| compound | system | method | remark | C_Q(¹⁷O) [MHz] |
|---|---|---|---|---|
| non-crystalline InGaZnO4 | O atom (bonded to 2 In and 1 Ga at 1.79 to 2.17 Å), defect-free, quenched sample 4 | LAK on r2SCAN geometries | such values missed their lab check; a learned potential made the glass | 3.41 |